First-principles data

r2SCAN run on B3 BeSe finished: mean lattice thermal conductivity at 300 K = 102.9 W/(m K), mean lattice thermal conductivity at 300 K with a single isotope of each element = 246.4 W/(m K)